Simulation summary

the reaction cyclo[CH(O)CH2CH2CHCHCH]* → cyclo[CCHCH(O)CH2CH2CH]* + H* on W(110) by rev-vdW-DF2 (remark: this method missed its lab check) → activation barrier from the adsorbed reactant 0.42 eV
iodine loss from adsorbed SiIN(CH3)2 (SiIN(CH3)2* → SiN(CH3)2* + I*) on the Si/Ti-terminated C54-TiSi2(131) slab with bulk axes a < b < c by RPBE//rev-vdW-DF2 (remark: a bond is so stretched that an adsorbate may be little more than its pieces; the barrier may be far too high, as the path may not begin at the reactant's lowest pose; the path may not begin at the reactant's pose; the saddle is mainly another motion than the bond's breaking) → activation barrier from the adsorbed reactant 1.32 eV
dissociation of SiOC(CF3)(CHC(CF3)(O))* into hfac* and Si* on Ru(0001), hfac: hexafluoroacetylacetonate by rev-vdW-DF2 (remark: this method missed its lab check) → activation barrier from the adsorbed reactant 0.47 eV
bond-breaking step H2O* → OH* + H* on oxygen-precovered molybdenum (110), 8.0 O nm⁻², 1.12 nm² of surface per periodic cell by r2SCAN+rVV10//rev-vdW-DF2 (remark: the same calculation in rev-vdW-DF2 missed its lab check on clean surfaces' barriers; the barrier may be too high, as the path starts above the reactants' lowest state) → activation barrier from the adsorbed reactant 0.78 eV, reverse activation barrier from the separately adsorbed products 1.74 eV, energy of the transition state less that on the clean surface, both relative to the gas 0.30 eV
surface decomposition of SiHI* to SiH* + I* on the Si termination of CoSi2(111) by RPBE//rev-vdW-DF2 → activation barrier from the adsorbed reactant 0.55 eV
bond scission of adsorbed AlH(CH3)Br that gives AlHBr* and CH3* on the Al-terminated (110) surface of Al3Ta by optB88-vdW//rev-vdW-DF2 (remark: the same calculation in rev-vdW-DF2 missed its lab check; the top lies below the separated reactants or products) → activation barrier from the adsorbed reactant 0.51 eV, energy of the transition state relative to the gas-phase reactant -1.52 eV
elementary step SiBr* → Br* + Si* on the Si-terminated Mo3Si(110) slab by RPBE//rev-vdW-DF2 (remark: the saddle is mainly another motion than the bond's breaking) → activation barrier from the adsorbed reactant 0.42 eV
NH2NH(ads) → NHNH(ads) + H(ads) on the Ir(211) surface by RPBE//rev-vdW-DF2 → activation barrier from the adsorbed reactant 0.70 eV
Ta(HF)NF2* → TaNF2* + HF* on TaN(10-11) (ε phase, N-term.) by r2SCAN+rVV10//rev-vdW-DF2 (remark: the same calculation in rev-vdW-DF2 missed its lab check; freeing the products takes more than this barrier; a reactant or product has no intact minimum; further bonds break past the saddle) → activation barrier from the adsorbed reactant 0.13 eV
*AlHCl → *AlCl + *H on the Al/Co-terminated CoAl(110) facet by rev-vdW-DF2 (remark: this method missed its lab check) → activation barrier from the adsorbed reactant 0.01 eV
the reaction CCHCH2O* → CCHCHO* + H* on Co(0001) by RPBE//rev-vdW-DF2 → activation barrier from the adsorbed reactant 0.89 eV
the reaction AlCl2F* → AlClF* + Cl* on Al/Ir-terminated IrAl(110) by optB88-vdW//rev-vdW-DF2 (remark: the same calculation in rev-vdW-DF2 missed its lab check) → activation barrier from the adsorbed reactant 0.38 eV, energy of the transition state relative to the gas-phase reactant -1.86 eV
dissociation of adsorbed Al(N(CH3)2)2Cl into adsorbed Al(N(CH3)2)Cl and N(CH3)2 on Al/Ni-terminated NiAl(110) by RPBE//rev-vdW-DF2 (remark: close to its periodic image, so may depend on the cell's size) → activation barrier from the adsorbed reactant 0.77 eV, energy of the transition state relative to the gas-phase reactant -0.27 eV
decomposition of surface-bound SiI3 to SiI2* and I* on Ru/Si-terminated CsCl-type RuSi (110) by rev-vdW-DF2 (remark: this method missed its lab check) → activation barrier from the adsorbed reactant 0.14 eV
reaction Ti(N(CH3)2)2Cl* → Ti(N(CH3)2)Cl* + N(CH3)2* on Al-terminated γ-TiAl(110) by optB88-vdW//rev-vdW-DF2 (remark: the same calculation in rev-vdW-DF2 missed its lab check) → activation barrier from the adsorbed reactant 0.87 eV
the reaction C2H5* → C2H4* + H* on Si-terminated tetragonal WSi2(112) by rev-vdW-DF2 (remark: this method missed its lab check) → activation barrier from the adsorbed reactant 1.84 eV
the reaction SiCl3F* → SiCl2F* + Cl* on Ni/Si-terminated NiSi(111) by rev-vdW-DF2 (remark: this method missed its lab check) → activation barrier from the adsorbed reactant 0.56 eV, energy of the transition state relative to the gas-phase reactant 0.17 eV
reaction CH3CH* → CH3C* + H* on Si-terminated ZrSi2(021) (axes c < a < b) by r2SCAN+rVV10//rev-vdW-DF2 (remark: the same calculation in rev-vdW-DF2 missed its lab check) → activation barrier from the adsorbed reactant 0.84 eV
reaction Ti(CH3)(Cp)* → Ti(Cp)* + CH3* on N/Ti-terminated TiN(100) by rev-vdW-DF2 (remark: this method missed its lab check; the saddle has no imaginary mode on a rigid slab) → activation barrier from the adsorbed reactant 1.25 eV
reaction Cu(acac)2* → Cu(CH3C(O)CHC(CH2)O)(acac)* + H* on Al-terminated θ-CuAl2(001) precovered with 21.9 Cu per nm², 1.83 nm² cell, acac: acetylacetonate by RPBE//rev-vdW-DF2 (remark: the surface itself rearranges; the layer rearranges into a lower form than its reference; an adsorbed state may be short-lived; it may split as it lands; counts from the reactant's rearranged layer; the top may be too high, as its layer is in a higher form than the reactant's; the layer is metastable) → activation barrier from the adsorbed reactant 1.47 eV
reaction Mo(CH3C(CH2)(CH3)N)* → Mo* + CH3C(CH2)(CH3)N* on Mo/N-terminated β-Mo2N(001) by r2SCAN+rVV10//rev-vdW-DF2 (remark: the same calculation in rev-vdW-DF2 missed its lab check; the barrier may be too low, as DFT didn't follow the whole path) → activation barrier from the adsorbed reactant 1.08 eV
reaction Co(Cp)* → Co(cyclo[CCHCHCHCH])* + H* on Co/Si-terminated CoSi(100) by optB88-vdW//rev-vdW-DF2 (remark: the same calculation in rev-vdW-DF2 missed its lab check) → activation barrier from the adsorbed reactant 0.96 eV
dissociation of adsorbed SiH2F into adsorbed SiH2 and an adsorbed F atom on Si-terminated PtSi(011) (axes b < a < c) by rev-vdW-DF2 (remark: this method missed its lab check) → activation barrier from the adsorbed reactant 0.55 eV
the reaction Me-amd* → CH3NC(CH2)NCH3* + H* on Si-terminated IrSi(011) (axes b < a < c), Me-amd: N,N'-dimethylacetamidinate by r2SCAN+rVV10//rev-vdW-DF2 (remark: the same calculation in rev-vdW-DF2 missed its lab check) → activation barrier from the adsorbed reactant 1.26 eV